{"compound": "Cs₂HfBrI₅", "space_group": "No. 107", "method": "HSE06", "calculated direct gap Eg,dir [eV]": 3.141}